| formula | space group | system | method | S magnetic moment [μ_B] |
|---|---|---|---|---|
| nickel (Ni) | No. 225 | S adatom on the (111) surface, unreconstructed, with the B step (close-packed, with a triangular microfacet), on the vicinal (332) surface with terraces 11.3 Å wide, one S per 7.3 Å of step, with S in the terrace's middle, in an hcp hollow, bonded to 3 Ni of the terrace | RPBE on rescaled PBEsol geometries | 0.1 |